{"formula": "hydrogen interstitial (H_i) in the vicinity of the bixbyite In₂O₃(001)–amorphous Al₂O₃ interface", "case": "2.6 Å on the In₂O₃ (bixbyite) side of interface 2, bonded to 1 oxygen at charge +1 but to 1 indium at charge -1", "xc": "HSE06", "remark": "one site in one model; a metastable level; this method missed its lab check; includes rebonding", "vertical level above valence band of bixbyite In2O3 (charge 0 to -1) [eV]": 3.42, "structural relaxation energy after vertical charging, q = 0 to q = -1 [eV]": 1.24, "vertical level above valence band of bixbyite In2O3 (charge -1 to 0) [eV]": 1.00, "structural relaxation energy after vertical charging, q = -1 to q = 0 [eV]": 1.18, "mass-weighted structural difference between the equilibrium geometries in charge states 0 and -1 [amu^½ Å]": 7.2}